formula	space group	experiment	functional	result
γ-Sn3N4	-	density 7.42 g/cm³ (γ, spinel)	DFT (r2SCAN)	density 7.42 g/cm³; energy above competing phases 89 meV/atom; cohesive energy 4.05 eV/atom
orthorhombic NaP	P212121, no. 19	-	r2SCAN+rVV10	density 2.16 g/cm³; energy above competing phases 6 meV/atom; cohesive energy 2.86 eV/atom
trigonal CaHf2P3	P-3m1, no. 164	-	DFT (r2SCAN)	density 6.86 g/cm³; energy above competing phases -1 meV/atom; cohesive energy 5.61 eV/atom; states at Fermi level 0.23 per eV per atom
antiperovskite Ho3InN	-	-	DFT (r2SCAN)	density 9.60 g/cm³; energy above competing phases -101 meV/atom; states at Fermi level 0.36 per eV per atom
Y2TiO5	Cmc21	-	DFT (r2SCAN)	density 4.36 g/cm³; energy above competing phases 118 meV/atom; cohesive energy 7.00 eV/atom
Sb3AsTe6	R3m	-	r2SCAN+D4	density 6.28 g/cm³; energy above competing phases 8 meV/atom
CsCl-type CoBe	-	density 6.307 g/cm³ (X-ray density)	DFT (r2SCAN)	density 6.62 g/cm³; energy above competing phases 4 meV/atom; cohesive energy 4.44 eV/atom; states at Fermi level 0.85 per eV per atom
rhombohedral Ni2Mn3O8	R-3m, no. 166	-	r2SCAN+U	density 4.88 g/cm³; energy above competing phases 51 meV/atom
Fe5Cu4	I4/mmm	-	DFT (r2SCAN)	density 8.36 g/cm³; energy above competing phases 130 meV/atom; cohesive energy 4.19 eV/atom; states at Fermi level 0.76 per eV per atom
tetragonal Ga2GeTe	I-42d, no. 122	-	DFT (PBEsol)	density 5.37 g/cm³; energy above competing phases -1 meV/atom
Sr2ZnAl	R3m	-	r2SCAN+rVV10	density 3.16 g/cm³; energy above competing phases 18 meV/atom; cohesive energy 2.53 eV/atom; states at Fermi level 0.83 per eV per atom
trigonal Mg4V2O9	P-3c1, no. 165	-	r2SCAN+U	density 3.83 g/cm³; energy above competing phases 66 meV/atom